Calculated properties

ωB97M-V/SMD//B3LYP-D4 gives HF2⁻(aq) with NH4⁺(aq) cleaving the Si-Si bond of Si(OH)2-Si on an edge of a ten-atom silicon cluster capped with H modelling a (100) surface (3 more waters included explicitly, 1 mol dm⁻³ etchant with its components already associated, proceeds associatively) (remark: this method missed its lab check; the change with temperature is unreliable) a Gibbs energy of activation at 80 °C taken as the largest increase from the reactants or any preceding minimum of 60.2 kJ/mol and a base-10 logarithm of the per-bond Eyring rate in s⁻¹ at 80 °C and a pre-associated etchant concentration of 1 mol L⁻¹ of 4.0.

ωB97M-V/SMD//B3LYP-D4 gives the aqueous Si(OSiH3)(OH)2-OSiH3 + HF2⁻ reaction (Si–O cleavage, SiO2 cluster model) (no further explicit waters, etchant at 1 mol/L, associative path) (remark: this method missed its lab check; the change with temperature is unreliable; with so few waters the barrier may be far off) a Gibbs energy of activation at 80 °C taken as the largest increase from the reactants or any preceding minimum of 40.3 kJ/mol and a per-bond log10 TST rate (rate in s⁻¹) for 1 M etchant at T = 80 °C of 6.9.

ωB97M-V/SMD//B3LYP-D4 gives the oxidation of the silicon model compound SiH(SiH3)F–H at the Si–H bond with AcOOH in water (1 M etchant, +3 explicit H2O, multi-step oxidation) (remark: this method missed its lab check; the change with temperature is unreliable) a Gibbs energy of activation at 80 °C taken as the largest increase from the reactants or any preceding minimum of 94.9 kJ/mol and a per-bond log10 TST rate (rate in s⁻¹) for 1 M etchant at T = 80 °C of -1.2.

ωB97M-V/SMD//B3LYP-D4 predicts that the splitting of Si(GeH3)2(OH)-GeH3 (model cluster for SiGe) at its Si–Ge bond by the HF2⁻ anion together with the NH4⁺ cation in aqueous medium (3 more waters included explicitly, 1 mol dm⁻³ etchant with its components already associated, proceeds associatively) (remark: this method missed its lab check; the change with temperature is unreliable; ωB97M-V's barriers for Ge and SiGe are far above those from measured etch rates) has a Gibbs energy of activation at 80 °C taken as the largest increase from the reactants or any preceding minimum of 70.9 kJ/mol and a base-10 logarithm of the per-bond Eyring rate in s⁻¹ at 80 °C and a pre-associated etchant concentration of 1 mol L⁻¹ of 2.4.

ωB97M-V/SMD//B3LYP-D4 gives the aqueous cleavage of the Si-H bond of Si-H on the dimer of a nine-atom cage cut from Si(100) and capped with H (a cluster model of silicon) by HF with H3O⁺ (direct reaction with 1 M pre-associated etchant without forming an adduct, 3 extra explicit solvent waters) (remark: this method missed its lab check; the change with temperature is unreliable) a Gibbs energy of activation at 80 °C taken as the largest increase from the reactants or any preceding minimum of 147.7 kJ/mol and a base-10 logarithm of the per-bond Eyring rate in s⁻¹ at 80 °C and a pre-associated etchant concentration of 1 mol L⁻¹ of -9.0.

ωB97M-V/SMD//B3LYP-D4 gives the aqueous cleavage of the In-O bond of In(OH)2(H2O)-OSn(OH)3 (a cluster model of an oxide of In, Ga, Zn or Sn, such as IGZO or ITO) by HF2⁻ (3 further explicit waters, etchant at 1 mol/L, a path on which the metal first binds the new group) (remark: this method missed its lab check; the change with temperature is unreliable; the metal has fewer neighbors than in many solids, so may react far more easily than its film; the metal may hold too few waters; ωB97M-V's barriers on metals are below measured ones; forms with a further bridge, which can be much lower, were left out) a Gibbs energy of activation at 80 °C taken as the largest increase from the reactants or any preceding minimum of 54.2 kJ/mol and a per-bond log10 TST rate (rate in s⁻¹) for 1 M etchant at T = 80 °C of 4.9.

ωB97M-V/SMD//B3LYP-D4 predicts that the aqueous cleavage of the Ge-Ge bond of Ge(GeH3)2(OH)-GeH3 (a cluster model of germanium) by F⁻ with NH4⁺ (3 further explicit waters, etchant at 1 mol/L, its parts already together, direct path with no adduct) (remark: this method missed its lab check; the change with temperature is unreliable; ωB97M-V's barriers for Ge and SiGe are far above those from measured etch rates) has a Gibbs energy of activation at 80 °C taken as the largest increase from the reactants or any preceding minimum of 141.5 kJ/mol and a base-10 logarithm of the per-bond Eyring rate in s⁻¹ at 80 °C and a pre-associated etchant concentration of 1 mol L⁻¹ of -8.1.

ωB97M-V/SMD//B3LYP-D4 predicts that the aqueous cleavage of the Si-O bond of SiF3-OSiH3 (a cluster model of SiO2) by H3PO4 (2 further explicit waters, etchant at 1 mol/L, associative path) (remark: this method missed its lab check; the change with temperature is unreliable) has a Gibbs energy of activation at 80 °C taken as the largest increase from the reactants or any preceding minimum of 59.6 kJ/mol, a per-bond log10 TST rate (rate in s⁻¹) for 1 M etchant at T = 80 °C of 4.0, a Gibbs energy of activation at 160 °C taken as the largest increase from the reactants or any preceding minimum of 75.0 kJ/mol and a per-bond log10 TST rate (rate in s⁻¹) for 1 M etchant at T = 160 °C of 3.9.

ωB97M-V/SMD//B3LYP-D4 gives the reaction of H2F3⁻(aq) with the low-k SiOCH model cluster Si(CH3)2(OH)-OSi(OH)3 that cleaves the Si–O bond (microsolvated by 3 extra waters, 1 mol/L etchant, associative route) (remark: this method missed its lab check; the change with temperature is unreliable) a Gibbs energy of activation at 80 °C taken as the largest increase from the reactants or any preceding minimum of 73.5 kJ/mol and a per-bond log10 TST rate (rate in s⁻¹) for 1 M etchant at T = 80 °C of 2.0.

ωB97M-V/SMD//B3LYP-D4 predicts that the aqueous scission of the gallium–nitrogen bond in Ga(OH)F(H2O)-NHGa(OH)2(H2O) (a molecular model for GaN) by HF in the presence of H3O⁺ (3 more waters included explicitly, 1 mol dm⁻³ etchant with its components already associated, metal first takes up the new ligand) (remark: this method missed its lab check; the change with temperature is unreliable; the metal has fewer neighbors than in many solids, so may react far more easily than its film; the metal may hold too few waters; ωB97M-V's barriers on metals are below measured ones; forms with a further bridge, which can be much lower, were left out) has a Gibbs energy of activation at 80 °C taken as the largest increase from the reactants or any preceding minimum of 73.6 kJ/mol and a base-10 logarithm of the per-bond Eyring rate in s⁻¹ at 80 °C and a pre-associated etchant concentration of 1 mol L⁻¹ of 2.0.

ωB97M-V/SMD//B3LYP-D4 predicts that F⁻ attack on a SiH2(GeH3)-GeH3 cluster representing SiGe with Si–Ge bond rupture in aqueous medium (no further explicit waters, etchant at 1 mol/L, associative path) (remark: this method missed its lab check; the change with temperature is unreliable; rough, as its top isn't a saddle; with so few waters the barrier may be far off; ωB97M-V's barriers for Ge and SiGe are far above those from measured etch rates) has a Gibbs energy of activation at 80 °C taken as the largest increase from the reactants or any preceding minimum of 24.7 kJ/mol and a per-bond log10 TST rate (rate in s⁻¹) for 1 M etchant at T = 80 °C of 9.2.

ωB97M-V/SMD//B3LYP-D4 gives HF-mediated Cd–Te bond scission in the CdTe model cluster Cd(OH)(H2O)2-TeH in water (3 additional explicit water molecules, 1 M etchant, pathway in which the metal first binds the incoming group) (remark: this method missed its lab check; the change with temperature is unreliable; the metal has fewer neighbors than in many solids, so may react far more easily than its film; the metal may hold too few waters; ωB97M-V's barriers on metals are below measured ones) a Gibbs energy of activation at 80 °C taken as the largest increase from the reactants or any preceding minimum of 65.8 kJ/mol and a per-bond log10 TST rate (rate in s⁻¹) for 1 M etchant at T = 80 °C of 3.1.

ωB97M-V/SMD//B3LYP-D4 gives aqueous-phase hydrolysis of the Si–C linkage in Si(OSiH3)2(OH)-CH3, a cluster mimicking a low-dielectric-constant organosilicate, with the assistance of NH3 (microsolvated by 3 extra waters, 1 mol/L etchant, associative route) (remark: this method missed its lab check; the change with temperature is unreliable) a Gibbs energy of activation at 80 °C taken as the largest increase from the reactants or any preceding minimum of 176.2 kJ/mol and a per-bond log10 TST rate (rate in s⁻¹) for 1 M etchant at T = 80 °C of -13.2.

ωB97M-V/SMD//B3LYP-D4 predicts that HCl-mediated Al–O bond scission in the Al2O3 model cluster Al(OH)F(H2O)-OAl(OH)2(H2O) in water (3 more waters included explicitly, 1 mol dm⁻³ etchant with its components already associated, metal first takes up the new ligand) (remark: this method missed its lab check; the change with temperature is unreliable; the metal has fewer neighbors than in many solids, so may react far more easily than its film; the metal may hold too few waters; ωB97M-V's barriers on metals are below measured ones; forms with a further bridge, which can be much lower, were left out) has a Gibbs energy of activation at 80 °C taken as the largest increase from the reactants or any preceding minimum of 62.5 kJ/mol and a base-10 logarithm of the per-bond Eyring rate in s⁻¹ at 80 °C and a pre-associated etchant concentration of 1 mol L⁻¹ of 3.6.

ωB97M-V/SMD//B3LYP-D4 gives the aqueous cleavage of the Si-C bond of Si(OH)2F-CH3 (a cluster model of a low-k organosilicate) by OH⁻ with N(CH3)4⁺ (3 further explicit waters, etchant at 1 mol/L, its parts already together, associative path) (remark: this method missed its lab check; the change with temperature is unreliable; B3LYP-D4 and ωB97M-V disagree, so the saddle may be misplaced) a Gibbs energy of activation at 80 °C taken as the largest increase from the reactants or any preceding minimum of 130.5 kJ/mol and a base-10 logarithm of the per-bond Eyring rate in s⁻¹ at 80 °C and a pre-associated etchant concentration of 1 mol L⁻¹ of -6.4.

ωB97M-V/SMD//B3LYP-D4 gives H3PO4-mediated Sc–N bond scission in the ScN model cluster Sc(OH)F(H2O)-NHSc(OH)2(H2O) in water (3 additional explicit water molecules, 1 M etchant, pathway in which the metal first binds the incoming group) (remark: this method missed its lab check; the change with temperature is unreliable; the metal has fewer neighbors than in many solids, so may react far more easily than its film; the metal may hold too few waters; ωB97M-V's barriers on metals are below measured ones; forms with a further bridge, which can be much lower, were left out) a ΔG‡(80 °C, largest rise from reactants or any earlier minimum, incl. off-path) of 55.2 kJ/mol, a per-bond log10 TST rate (rate in s⁻¹) for 1 M etchant at T = 80 °C of 4.7, a ΔG‡(160 °C, largest rise from reactants or any earlier minimum, incl. off-path) of 56.4 kJ/mol and a per-bond log10 TST rate (rate in s⁻¹) for 1 M etchant at T = 160 °C of 6.2.

ωB97M-V/SMD//B3LYP-D4 predicts that the aqueous cleavage of the Si-Si bond of SiH(SiH3)(OH)-SiH3 (a cluster model of silicon) by F⁻ with NH4⁺ (3 further explicit waters, etchant at 1 mol/L, its parts already together, associative path) (remark: this method missed its lab check; the change with temperature is unreliable) has a Gibbs energy of activation at 80 °C taken as the largest increase from the reactants or any preceding minimum of 69.7 kJ/mol and a base-10 logarithm of the per-bond Eyring rate in s⁻¹ at 80 °C and a pre-associated etchant concentration of 1 mol L⁻¹ of 2.6.